Calculated properties

[r²SCAN+rVV10] (10-10) LaCl3, top La atom (originally bonded to 8 Cl) carrying 3 I (the surface has 3 Cl fewer), 1.96 nm² slab cell (remark: a state may be metastable): Bader atomic charge of La = 2.03 e, Q_Bader(ligands, total) = -1.83 e, Δz of the La atom (positive outward) = 0.10 Å, smallest bond length linking the lanthanum atom to the surface = 2.89 Å, remaining back-bond count of the La atom to the surface = 5